Simulation summary

Compound  Space group  Method  Result
KAc₂AlO₅  I4/mcm, tetragonal  r2SCAN  conduction-band density-of-states effective mass 0.47 m₀; 300 K effective density of conduction-band states NC 8.1e+18 cm⁻³; ΔE to next CB 0.28 eV; effective mass (holes) 1.2 m₀; density-of-states mass md* for holes 5.0 m₀; effective DOS Nv (T = 300 K) 2.8e+20 cm⁻³
C₆H₄BrClO  P2₁/c, monoclinic  r2SCAN+rVV10  formation energy from the elements -0.17 eV/atom
SrRuGa  P4/nmm, tetragonal  r2SCAN  real relative permittivity (n² − k²) at 633 nm 5.6; imaginary relative permittivity (2nk) at 633 nm 15
LaCu₂GaAl  I4̄m2, tetragonal  r2SCAN  La 5d PDOS at EF (states/eV/La atom) 0.93; La 4f PDOS at EF (states/eV/La atom) 0.080; Cu 3d PDOS at EF (states/eV/Cu atom) 0.13; Ga 4s PDOS at EF (states/eV/Ga atom) 0.030; Ga 4p PDOS at EF (states/eV/Ga atom) 0.54; Al 3p PDOS at EF (states/eV/Al atom) 0.50
AgSe₄  P2₁/c, monoclinic  r2SCAN+rVV10  unscreened free-electron (Drude) plasma energy 2.82 eV; smallest principal Drude plasma energy ħω_p 1.84 eV; lowest-energy plasmon 3.45 eV; width of the transparency window above the plasmon 0.00 eV; plasmonic FOM (−Re ε/Im ε) at 633 nm 0.24; absorptance averaged over the solar spectrum in the opaque limit 47 %
RuRh₄Ga₅  P4/mmm, tetragonal  r2SCAN  average partial charge on ruthenium by Bader partitioning -0.63 e; average partial charge on rhodium by Bader partitioning -0.66 e; average partial charge on gallium by Bader partitioning 0.66 e
Li₂MnRuO₆  C2, monoclinic  HSE06  calculated VBM–CBM gap 1.60 eV
Zr₃Ir₂AuAl₃  P6̄2m, hexagonal  r2SCAN  ε2^inter(3 eV) 15; ε2^inter(5 eV) 8.9